Computed values

wurtzite AlN (P6_3mc), pair made of a silicon atom occupying an aluminum lattice site and a magnesium atom occupying an aluminum lattice site, C1-symmetric defect with net charge 0 / DFT-r2SCAN / mean Si–N distance (defect Si to 4 N neighbours): 1.774 Å / net μ_spin: 0 Bohr magnetons
hexagonal GaN, pair made of a zinc atom occupying a gallium lattice site and a silicon atom occupying a gallium lattice site, C1-symmetric defect with net charge 0 / HSE06 at r2SCAN's lattice / mean Si–N distance (defect Si to 4 N neighbours): 1.778 Å